Simulation summary

Formula & Space group & Functional & V/N [Å³ per atom] \\
\hline
SnSi$_{5}$ & I-4m2, no. 119 & PBEsol & 22 \\